{"compound": "amorphous SiO2 with 4.1 OH per nm²", "system": "(cyclopentadienyl)trimethoxohafnium adsorbed on a full inhibitor layer of acetic acid (bound by AcOH + OH* → C2H3O2* + H2O; 3.4 per nm²), 1.45 nm² cell, gas at 10 Pa", "method": "transition-state theory on HSE06-D3(BJ)//r2SCAN+rVV10", "remark": "not checked against measurements; one patch of a glass that a learned potential made; the slab has a lower form; with estimated vibrations", "common logarithm of the fraction of sites occupied by the intact molecule at equilibrium at 250 °C, disregarding reactions": -12.5}